{"formula": "ZnNiRuO4", "sg": "Imma", "xc": "r2SCAN+U", "density [g/cc]": 6.35, "E_hull (compound itself excluded from the hull) [meV atom⁻¹]": 20}